gas-phase protolysis Ru(acac)2(CO)2 + HCl → Ru(acac)Cl(CO)2 + Hacac, Hacac: acetylacetone (enol), acac: acetylacetonate
functional: transition-state theory with Eckart tunneling on r2SCAN-D4//ωB97X-D3(BJ) (ωB97X-V for some structures)
remark: the same calculation in ωB97M-V missed its lab check on rates
common logarithm of the high-pressure limiting rate coefficient in cm³ molecule⁻¹ s⁻¹ at 100 °C: -23.9
common logarithm of the high-pressure limiting rate coefficient in cm³ molecule⁻¹ s⁻¹ at 200 °C: -21.6
common logarithm of the high-pressure limiting rate coefficient in cm³ molecule⁻¹ s⁻¹ at 300 °C: -20.2
common logarithm of the high-pressure limiting rate coefficient in cm³ molecule⁻¹ s⁻¹ at 400 °C: -19.1

gas-phase ligand exchange TiH(CH3)Cp2 + SiH4 → TiH2Cp2 + SiH3CH3
functional: transition-state theory with Eckart tunneling on PW6B95-D3(BJ)//ωB97X-D3(BJ)
remark: not checked against measurements
common logarithm of the high-pressure limiting rate coefficient in cm³ molecule⁻¹ s⁻¹ at 100 °C: -22.6
common logarithm of the high-pressure limiting rate coefficient in cm³ molecule⁻¹ s⁻¹ at 200 °C: -21.0
common logarithm of the high-pressure limiting rate coefficient in cm³ molecule⁻¹ s⁻¹ at 300 °C: -20.0
common logarithm of the high-pressure limiting rate coefficient in cm³ molecule⁻¹ s⁻¹ at 400 °C: -19.2